First-principles data

Compound  System  Theory  Length of the shortest adsorbate-to-surface N-Mo bond [angstrom]  Maximum change in N–H bond length upon adsorption [angstrom]
NH3 adsorbed on Mo(110), with half a layer of O in threefold hollows (2×1)  coverage 0.89 per nm², intact  r²SCAN+rVV10  2.30  0.006